{"compound": "SrNb2O6", "space_group": "Fm-3m", "method": "r2SCAN+rVV10", "B0 [GPa]": 209}
{"compound": "Mg3ZnTe4", "space_group": "P-43m", "method": "r2SCAN meta-GGA", "theoretical minimum direct band gap [eV]": 2.41}